Computed values

C16H32CoN2O16P4 (P-1) was studied in r2SCAN+rVV10, where its electrons per atom (filled shells, N 2p) equals 3.9, its band centre from the valence band top (filled shells, N 2p) equals -8.62 eV, its electrons per atom (filled shells, H 1s) equals 0.5, its band centre from the valence band top (filled shells, H 1s) equals -6.78 eV, its electrons per atom (filled shells, Co 3d) equals 7.2 and its band centre from the valence band top (filled shells, Co 3d) equals -1.79 eV.
Zr3Ta (Cmcm) was studied in DFT-r2SCAN, where its volume equals 21.9 Å³ per atom.
Within DFT-r2SCAN, K3InF6 (Pn-3) is found to have an electrons per atom (filled shells, K 3p) of 6.0, a band centre from the valence band top (filled shells, K 3p) of -9.37 eV, an electrons per atom (filled shells, In 5s) of 0.4, a band centre from the valence band top (filled shells, In 5s) of -3.30 eV, an electrons per atom (filled shells, In 5p) of 0.5 and a band centre from the valence band top (filled shells, In 5p) of -1.78 eV.
Nb4Ru5Zn (P4/mmm) was studied in DFT-r2SCAN, where its reflectance (450 nm) equals 60 %, its reflectance (550 nm) equals 57 %, its reflectance (633 nm) equals 56 % and its reflectance (650 nm) equals 56 %.